DFT results

PET-OMat-S (machine-learned potential) predicts that LaRu12 (space group No. 139) (remark: without LO-TO splitting) has a highest Γ-point phonon frequency of 258 cm-1.
PET-OMat-S (machine-learned potential) gives Cu5WSi4 (space group No. 123) (remark: without LO-TO splitting) a highest Γ-point phonon frequency of 323 cm-1.
PET-MAD-S 1.6 (machine-learned potential) predicts that Pb2Hg3S4Se (space group No. 160) (remark: without LO-TO splitting) has a highest Γ-point phonon frequency of 273 cm-1.
PET-MAD-S 1.6 (machine-learned potential) gives LaAu3Al2 (space group No. 191) (remark: without LO-TO splitting) a highest Γ-point phonon frequency of 324 cm-1.
DFT-PBEsol predicts that RhPt3 (space group No. 221) (remark: without LO-TO splitting) has a highest Γ-point phonon frequency of 210 cm-1.
PET-OMat-S (machine-learned potential) predicts that IrNi5 (space group C2/m) (remark: without LO-TO splitting) has a highest Γ-point phonon frequency of 269 cm-1.
DFT-PBEsol predicts that KZn2I5 (space group C2) (remark: without LO-TO splitting) has a highest Γ-point phonon frequency of 205 cm-1.
rVV10 gives C2Cl4N3P (space group No. 63) (external pressure of 4 GPa) (remark: without LO-TO splitting) a highest Γ-point phonon frequency of 1501 cm-1.
DFT-PBEsol predicts that MgLaNO (space group No. 29) (remark: without LO-TO splitting) has a highest Γ-point phonon frequency of 575 cm-1.
DFT (r2SCAN) predicts that Zn2CdO3 (space group No. 36) (remark: without LO-TO splitting) has a highest Γ-point phonon frequency of 538 cm-1.
DFT-PBEsol gives LuCu3P2 (space group No. 164) (remark: without LO-TO splitting) a highest Γ-point phonon frequency of 318 cm-1.
PET-MAD-S 1.6 (machine-learned potential) predicts that Cu2ZnSiSSe3 (space group No. 1) (remark: without LO-TO splitting) has a highest Γ-point phonon frequency of 432 cm-1.
DFT-PBEsol gives CsTlMg2Sb2 (space group No. 164) (remark: without LO-TO splitting) a highest Γ-point phonon frequency of 205 cm-1.
PET-OMat-S (machine-learned potential) gives Y2Mn2Ga2Si (space group No. 12) (remark: without LO-TO splitting) a highest Γ-point phonon frequency of 455 cm-1.
PET-MAD-S 1.6+D3(BJ) (machine-learned potential) predicts that SrPbF6 (strontium hexafluoroplumbate) (space group No. 148) (remark: without LO-TO splitting) has a highest Γ-point phonon frequency of 526 cm-1.
MACE-MPA-0 (machine-learned potential) gives NiCo2Ge2 (space group No. 127) (remark: without LO-TO splitting) a highest Γ-point phonon frequency of 314 cm-1.
PET-MAD-S 1.6 (machine-learned potential) predicts that Pb3HgTe4 (space group No. 123) (remark: without LO-TO splitting) has a highest Γ-point phonon frequency of 112 cm-1.
rVV10 gives Pb2H2Cl4 (space group P21/c) (remark: without LO-TO splitting) a highest Γ-point phonon frequency of 2118 cm-1.
DFT-PBEsol predicts that NiAg7 (space group No. 139) (remark: without LO-TO splitting) has a highest Γ-point phonon frequency of 194 cm-1.
DFT-PBEsol predicts that Sc5FePd4 (space group No. 123) (remark: without LO-TO splitting) has a highest Γ-point phonon frequency of 311 cm-1.
SevenNet-0 (machine-learned potential) gives FePtPd3Ir3 (space group No. 25) (remark: without LO-TO splitting) a highest Γ-point phonon frequency of 192 cm-1.
PET-MAD-S 1.6+D3(BJ) (machine-learned potential) gives C30H32N2O2 (space group No. 2) (external pressure of 4 GPa) (remark: without LO-TO splitting) a highest Γ-point phonon frequency of 3220 cm-1.
MACE-MPA-0 (machine-learned potential) gives TaWB (space group No. 127) (remark: without LO-TO splitting) a highest Γ-point phonon frequency of 516 cm-1.
DFT-PBEsol gives BaPbTa2Se6 (space group No. 123) (remark: without LO-TO splitting) a highest Γ-point phonon frequency of 271 cm-1.